Computed values

compound & symmetry & system & functional & result & observed \\
\hline
wolframite-type MnMoO$_4$ & P2/c, #13 & - & AK13 & magnetic moment per atom 0.8 μB/atom & - \\
A15 V$_3$Ga & - & - & PBEsol & density of electronic states g(E) within roughly 0.4 eV on either side of the Fermi level 1.462 states/eV per atom; spin polarisation of the electronic states near the Fermi level -4.09 %; highest spin moment of any atom 0.174 Bohr magnetons & - \\
ZrTiGaC & Pm & 1 + 1 superlattice & HSE06 & computed energy gap 0.0 eV & - \\
hexagonal TaMoC$_2$ & P$\bar{6}$m2, #187 & 1/1 superlattice & MACE-MPA-0 (machine-learned potential) & C$_{44}$ 65.80 GPa; Hill-averaged Poisson ratio 0.358; polycrystalline longitudinal sound velocity 6.700 km s⁻¹; aggregate shear-wave velocity V$_S$ 3.147 km s⁻¹; Debye temperature (elastic) 474.9 K & - \\
wurtzite ZnO & - & - & HSE06 & length of lattice vector a 3.250 angstrom; lattice parameter c 5.222 angstrom; mass density 5.658 g/cm3; mean nearest-neighbor separation 1.977 angstrom; mean bond length at the Zn site for 4-fold coordination 1.980 angstrom & a = 3.25, c = 5.206 Å (wurtzite, powder, biosynthesised at pH 12, crystallite size about 15 nm, X-ray diffraction), density = 5.68 g/cm³ (zincite, from specific gravity) \\
Fe2Co4AlGa & P4/mmm & 1 + 1 superlattice & r2SCAN & magnetic moment per atom 1.3 μB/atom & - \\
tetragonal ordered Y$_3$Ru$_2$Zn$_{0.5}$Cd$_{0.5}$ & P4/mmm, #123 & 2/2 superlattice & PBEsol & enthalpy of formation -0.3 eV per atom & - \\
YLuH2ClI3 & P3m1 & 1 + 1 superlattice & optB88-vdW & m$_e$* 1.14 m_0 & - \\